Computed values

| formula | space group | case | method | volume [A^3/atom] |
|---|---|---|---|---|
| Li3NbS3Te | R3m | +1% biaxial strain in the (0001) plane | r2SCAN meta-GGA | 30 |
| TiZrSi | I4/mmm | +1.2% biaxial strain in the (001) plane | HSE06 hybrid DFT | 18 |
| BiAcNa2Se4 | P2/m | - | MACE-MPA-0 (machine-learned potential) | 29 |
| ZrHf2S2Te2Se2 | C2/m | - | rVV10 | 27 |
| Cu9PdLi2 | P-3m1 | - | DFT-LDA | 11 |
| OsBa2H6 | Fm-3m | - | DFT-LDA | 14 |
| VClBr3 | Pmn21 | at 3 GPa | r2SCAN+D3(BJ) | 27 |
| Ta4Ti | R-3m | -2.4% biaxial strain in the (0001) plane | PET-OMAD-S (machine-learned potential) | 17 |